Q: What does RPBE//r2SCAN+rVV10 give for the etch step (*Si)3SiBr + H2O(g) → (*Si)2SiBr(OH) + *SiH (H2O breaking the Si-Si back bond) on slab of Si(111) whose top-layer atoms are each capped with one Br (1.15 nm² surface cell) (remark: not checked against measurements)?
A: The binding energy of the reactant to the surface (negative if bound) is 0.04 eV and the product energy minus the sum of the isolated reactant energies is 1.52 eV.

Task: estimate the HSE06-D3(BJ)//r2SCAN+rVV10 result for the reaction O-Sn(NMe2)3* + H → O-Sn(NMe2)2* + HNMe2 (ligand's removal by a hydrogen atom; following O-H* + Sn(NMe2)4 → O-Sn(NMe2)3* + HNMe2; the grafted Sn is bonded to one O of the surface) on α-cristobalite SiO2(101) with 4.9 single silanols per nm² (1.63 nm² cell) (remark: not checked against measurements; the surface has already gained unpaired spins).
Answer: binding energy before reaction (negative if bound) -0.83 eV